DFT results

tetragonal LiCoPt₂ (P4/mmm) / r²SCAN / bulk elastic modulus 115 GPa
orthorhombic PdGe₇V₈O₃₂ (Fmm2) / r2SCAN+U / bulk elastic modulus 257 GPa
Ba2ZnNiO5 (Amm2) / r2SCAN+U / bulk elastic modulus 85 GPa
monoclinic Sr₃CuO₂(O₂)₂ (P2₁/c) / r2SCAN+U+rVV10 / bulk elastic modulus 98 GPa
LaCu3Ti4O12 (Im-3) / r²SCAN / bulk elastic modulus 224 GPa
rhombohedral Sc₃TiTa₄C₈ (R3̄m) / r²SCAN / bulk elastic modulus 257 GPa
rhombohedral TlNbF₆ (R3̄) / r2SCAN+rVV10 / bulk elastic modulus 26 GPa
tetragonal Pt₅SnP (P4/mmm) / r²SCAN / bulk elastic modulus 220 GPa
Ti7WC8 (P63/mmc) / r²SCAN / bulk elastic modulus 280 GPa
La8CoNi3 (Pm) / r2SCAN+rVV10 / bulk elastic modulus 40 GPa
tetragonal Mn₂BeSi₃ (I4₁md) / r²SCAN / bulk elastic modulus 221 GPa
monoclinic CaMnP₄O₁₂ (C2/c) / r2SCAN+U / bulk elastic modulus 50 GPa
rhombohedral TiGeF₆ (R3) / r²SCAN / bulk elastic modulus 11 GPa
RuSi2 (Cmce) / r²SCAN / bulk elastic modulus 201 GPa
monoclinic Sr₉YV₆O₂₆ (Pm) / r2SCAN+U / bulk elastic modulus 80 GPa
Ti2(OH)2C (R-3m) / r2SCAN+D4 / bulk elastic modulus 103 GPa
triclinic Na₈Mg₂In₄SnGeTeSe₄S₁₁ (P1) / r²SCAN / bulk elastic modulus 47 GPa
Ti8C7 (P4332) / r²SCAN / bulk elastic modulus 224 GPa
MgO (P63/mmc) / r²SCAN / bulk elastic modulus 166 GPa [experimental value: MgO (periclase, Fm-3m): bulk modulus = 163 GPa (adiabatic)]
Ba4GeSiAs8 (I-4) / r2SCAN+rVV10 / bulk elastic modulus 46 GPa
Al2Ge2Te5 (P-3m1) / r2SCAN+D4 / bulk elastic modulus 29 GPa
monoclinic CsGaSe₂ (C2/c) / r²SCAN / bulk elastic modulus 14 GPa
hexagonal ErIr₂Al₃ (P6/mmm) / r²SCAN / bulk elastic modulus 155 GPa
BaCa7N4 (P21/m) / LDA / bulk elastic modulus 44 GPa